InTe (indium telluride), atomically thin sheet / HSE06 hybrid DFT / computed band gap E$_{g}$ 2.30 eV
BaGa$_{4}$ intermetallic (I4/mmm, No. 139) / PET-OMAD-S (machine-learned potential) / formation energy from the elements -0.46 eV/atom